Crystal & Space group & Functional & Remark & Bulk modulus K [GPa] & expt. \\
\hline
Cd2Au3Si & R-3m & hybrid DFT (HSE06) & - & 109 & - \\
KSbSe2 & C2/c & DFT (PBEsol) & - & 16 & - \\
Ti3ZrHf2N6 & C2/m, no. 12 & DFT (PBEsol) & doubtful: it relaxed to a cell whose proportions differ from the given one's by over 8% & 279 & - \\
Al2S2Se & Cc, no. 9 & DFT (PBEsol) & - & 31 & - \\
Pt4Ti4Ge3Si & Amm2, no. 38 & PET-OMAD-S (machine-learned potential) & - & 159 & - \\
TlBaO6I & P312, no. 149 & DFT (PBEsol) & - & 77 & - \\
zinc-blende InSb & F-43m & PET-OMAD-S (machine-learned potential) & - & 49 & bulk modulus = 45.6 GPa (zincblende, ultrasonic) \\
Y3S2 & R-3m, no. 166 & PET-OMat-S (machine-learned potential) & - & 70 & - \\
MgSrC2O6 & R-3, no. 148 & DFT (PBEsol) & - & 86 & - \\
Sn2Pt3Ti3Si & P3m1, no. 156 & PET-OMat-S (machine-learned potential) & - & 144 & - \\
PdTi2Si2 & Immm, no. 71 & PET-OMat-S (machine-learned potential) & - & 150 & - \\
Pd3Na2 & Immm, no. 71 & DFT (r2SCAN) & - & 55 & - \\
Al2CaSrSi2O8F2 & C2, no. 5 & DFT (PBEsol) & - & 132 & - \\
AgIrSc2 & P4/mmm, no. 123 & hybrid DFT (HSE06) & - & 131 & - \\
InAlSi2O7 & C2, no. 5 & PET-OMAD-S (machine-learned potential) & - & 170 & - \\
Pb3ZnO4 & Pmm2, no. 25 & rVV10 & - & 29 & - \\
W2Ru2CN & Pm & PET-OMat-S (machine-learned potential) & - & 298 & - \\
VYN2 & P63/mmc, no. 194 & hybrid DFT (HSE06) & - & 239 & - \\
AuNaLi2O & P4/mmm, no. 123 & SevenNet-l3i5+D3(BJ) (machine-learned potential) & - & 44 & - \\
AgCu2Pt & Ama2 & DFT (PBEsol) & - & 176 & - \\
TiAl2SrO6 & R-3, no. 148 & PET-OMat-S (machine-learned potential) & - & 115 & - \\
Y2CrN & R-3m & hybrid DFT (HSE06) & - & 66 & - \\
TaZrC & R3m, no. 160 & SevenNet-l3i5 (machine-learned potential) & - & 172 & - \\
GaK2H5 & P4/mmm, no. 123 & SevenNet-0 (machine-learned potential) & - & 19 & - \\
In5CuZr & P4/mmm, no. 123 & PET-MAD-S 1.6 (machine-learned potential) & - & 69 & - \\
Sn8Ru3Mn & P422, no. 89 & MACE-MPA-0 (machine-learned potential) & - & 104 & - \\
InHf5 & P-62m, no. 189 & DFT (PBEsol) & - & 114 & - \\
NaKS & P63/mmc, no. 194 & DFT (PBEsol) & - & 22 & - \\
PbHgCu2S4 & I-42m, no. 121 & PET-OMAD-S (machine-learned potential) & - & 65 & - \\
Ti3Co2Cu & P4/mmm & EAM (force field) & - & 123 & - \\
NbAgNa2O4 & I-42m, no. 121 & DFT (PBEsol) & - & 56 & - \\
CdCa3F4Cl4 & Pm, no. 6 & rVV10 & - & 27 & - \\